Computed values

formula; symmetry; theory; vt (polycrystal) [km s⁻¹]; θD from elastic constants [K]
ordered CoAlSi0.75Ge0.25; I4mm; SevenNet-l3i5 (machine-learned potential); 2.486; 350.5